Simulation summary

Formula  Theory  Remark  Standard deviation among sites of the energy per H to fill the vacancy from gaseous H2, empty vacancy at q = 0, filled vacancy at q = +1, Fermi level at the conduction band edge [eV]  Standard deviation among sites of the energy per H to fill the vacancy from gaseous H2, empty vacancy at q = +2, filled vacancy at q = +1, Fermi level at the conduction band edge [eV]
substitutional hydrogen on an oxygen site (H_O) in amorphous SnO2  HISS  a learned potential made the glass; not checked against measurements  0.92  0.70